SbPbF7 (P-1) by LDA -> computed widest gap near the Fermi level 3.813 eV, computed gap between filled and empty levels 3.813 eV